compound  system  theory  result
[Co(C₆H₄O₂)₂]²⁻ dissolved in water  distorted tetrahedral, quartet, ligand bound by 4 phenolic O; ligand, in any protonation state: catecholate  B3LYP-D4/C-PCM with no outer waters  bond length from Co to the ligand's phenolic O 1.987 Å
[Co(C₆H₅O₂)(H₂O)₄]⁺(aq)  octahedral, quartet, ligand bound by 1 phenolic O and 1 phenolic OH, protonated at coordinated phenolic O; ligand, in any protonation state: catecholate  B3LYP-D4/C-PCM with no outer waters  bond length from Co to the ligand's phenolic O 1.987 Å; bond length from Co to the ligand's phenolic OH 2.190 Å; shortest bond length from Co to water 2.128 Å; longest bond length from Co to water 2.158 Å